| Compound | Symmetry | Functional | Formation energy [eV/atom] | measured |
|---|---|---|---|---|
| V2AsN | P63/mmc | r2SCAN | -0.9 | - |
| K2SnHBr5 | Cmc21 | r²SCAN+rVV10 | -1.2 | - |
| TaIrSi | F-43m | r2SCAN | -0.8 | - |
| C10H12N2O4Zn | P2/c | r²SCAN+rVV10 | -0.4 | - |
| PtAg2Au4 | C2/m | r2SCAN | 0.0 | - |
| ZnMnIn2O6 | R3 | r²SCAN+U | -1.8 | - |
| BaPt6B3 | P1 | r2SCAN | -0.5 | - |
| CaPd9Sb2 | P4/mmm | r2SCAN | -0.4 | - |
| CsNa4Cu3F12 | Im-3 | r2SCAN | -2.4 | - |
| LiAlSnO4 | Imma | r2SCAN | -2.4 | - |
| Y3RuIn3Si2 | P-62m | r2SCAN | -0.7 | - |
| Sr4AlP4 | P42/nmc | r²SCAN+rVV10 | -1.2 | - |
| LaAl3Si | I4mm | r2SCAN | -0.4 | - |
| C15H18Cl2S2 | C2/c | r²SCAN+rVV10 | -0.1 | - |
| LiSr2Ge3 | Fmmm | r2SCAN | -0.6 | - |
| Sn3Te2Se | Immm | r²SCAN+rVV10 | -0.3 | - |
| Sr12Ga6Al | Im-3 | r2SCAN | -0.3 | - |
| C14H18O3 | P1 | r²SCAN+rVV10 | -0.2 | - |
| LiAcMn2H8 | R-3 | r2SCAN | -0.3 | - |
| Mg2Al | Cmcm | r2SCAN | 0.0 | - |
| BaAuBi | P-6m2 | r²SCAN+rVV10 | -0.9 | - |
| Mg4PdPt2Au | R-3m | r2SCAN | -0.8 | - |
| Ca2Ti6O11N2 | Cm | r2SCAN | -3.0 | - |
| MnO2 | P42/m | r²SCAN+U | -1.8 | MnO2 (Braunstein): formation enthalpy = -520 kJ/mol (298 K) |